- baddeleyite-type HfO2, interstitial hydrogen, charge 0, spin 1/2, about C1 symmetry, nucleus: O with 4 Hf at 2.12 to 2.25 Å and 1 H at 2.20 Å, 2.2 Å from the atom with the most spin: DFT-HSE06 (remark: this charge is never the stable one) ¹⁷O A-tensor eigenvalue of smallest magnitude -23.3 MHz, intermediate-magnitude principal value of the ¹⁷O hyperfine tensor -23.5 MHz, ¹⁷O principal hyperfine coupling constant (largest in magnitude) -47.6 MHz, A_iso^core(¹⁷O) 6.09 MHz
- alpha-quartz SiO2 (space group P3221), N on O's site next to interstitial H, charge +1, spin 1/2, about C1 symmetry, nucleus: O with 2 Si at 1.59 to 1.63 Å, 2.64 Å from the atom with the most spin: DFT-HSE06 ¹⁷O A-tensor eigenvalue of smallest magnitude -2.81 MHz, intermediate-magnitude principal value of the ¹⁷O hyperfine tensor -2.90 MHz, ¹⁷O principal hyperfine coupling constant (largest in magnitude) -22.0 MHz, A_iso^core(¹⁷O) 5.01 MHz